DFT results

* GaMnPt2 in #123: SevenNet-0 (machine-learned potential) (remark: not the ground state) elastic modulus C44 24.48 GPa, Poisson's ratio (Voigt–Reuss–Hill average) 0.450, isotropic aggregate VP 3.627 km s⁻¹, polycrystalline shear wave velocity 1.091 km s⁻¹, Debye temperature derived from elastic moduli 149.8 K
* As4In5Sb in #119: PET-OMat-S (machine-learned potential) elastic modulus C44 31.10 GPa, Poisson's ratio (Voigt–Reuss–Hill average) 0.283, estimated Vickers hardness (empirical correlation) 3.484 GPa, isotropic aggregate VP 3.780 km s⁻¹, polycrystalline shear wave velocity 2.080 km s⁻¹, Debye temperature derived from elastic moduli 219.7 K
* BeAg2SnS4 in I-4: PET-OMat-S (machine-learned potential) elastic modulus C44 25.02 GPa, Poisson's ratio (Voigt–Reuss–Hill average) 0.344, isotropic aggregate VP 4.404 km s⁻¹, polycrystalline shear wave velocity 2.149 km s⁻¹, Debye temperature derived from elastic moduli 258.0 K
* CaCu2InS4 in #121: PET-MAD-S 1.6 (machine-learned potential) elastic modulus C44 15.28 GPa, Poisson's ratio (Voigt–Reuss–Hill average) 0.372, isotropic aggregate VP 4.365 km s⁻¹, polycrystalline shear wave velocity 1.968 km s⁻¹, Debye temperature derived from elastic moduli 242.3 K
* CGeSi3 in #160: PET-OMat-S (machine-learned potential) elastic modulus C44 56.05 GPa, Poisson's ratio (Voigt–Reuss–Hill average) 0.255, estimated Vickers hardness (empirical correlation) 8.637 GPa, isotropic aggregate VP 7.184 km s⁻¹, polycrystalline shear wave velocity 4.121 km s⁻¹, Debye temperature derived from elastic moduli 533.7 K
* B2O6SiSr in #148: MACE-MPA-0 (machine-learned potential) elastic modulus C44 43.83 GPa, Poisson's ratio (Voigt–Reuss–Hill average) 0.281, isotropic aggregate VP 7.744 km s⁻¹, polycrystalline shear wave velocity 4.270 km s⁻¹, Debye temperature derived from elastic moduli 649.0 K
* CuNi2Pt3 in #123: PET-OMat-S (machine-learned potential) elastic modulus C44 96.31 GPa, Poisson's ratio (Voigt–Reuss–Hill average) 0.334, isotropic aggregate VP 4.391 km s⁻¹, polycrystalline shear wave velocity 2.193 km s⁻¹, Debye temperature derived from elastic moduli 307.8 K
* BaHfBi2 in R-3m: PET-OMat-S (machine-learned potential) elastic modulus C44 37.75 GPa, Poisson's ratio (Voigt–Reuss–Hill average) 0.272, isotropic aggregate VP 2.924 km s⁻¹, polycrystalline shear wave velocity 1.637 km s⁻¹, Debye temperature derived from elastic moduli 166.5 K
* Ta2NbC2Si in I4mm: MACE-MPA-0 (machine-learned potential) elastic modulus C44 27.87 GPa, Poisson's ratio (Voigt–Reuss–Hill average) 0.364, isotropic aggregate VP 5.489 km s⁻¹, polycrystalline shear wave velocity 2.541 km s⁻¹, Debye temperature derived from elastic moduli 353.7 K
* CuNiScZn in #216: DFT-PBEsol elastic modulus C44 61.26 GPa, intraband plasma frequency ωp (isotropic average) 5.778 eV, orientation-averaged ρλ product 8.381 10⁻¹⁶ Ω m², Poisson's ratio (Voigt–Reuss–Hill average) 0.356, isotropic aggregate VP 5.049 km s⁻¹, polycrystalline shear wave velocity 2.385 km s⁻¹
* YScZnAg in P4mm: PET-MAD-S 1.6 (machine-learned potential) elastic modulus C44 39.44 GPa, Poisson's ratio (Voigt–Reuss–Hill average) 0.300, isotropic aggregate VP 4.368 km s⁻¹, polycrystalline shear wave velocity 2.335 km s⁻¹, Debye temperature derived from elastic moduli 280.2 K
* AsBiSe3 in #160: MACE-MPA-0+D3(BJ) (machine-learned potential) elastic modulus C44 22.88 GPa, Poisson's ratio (Voigt–Reuss–Hill average) 0.311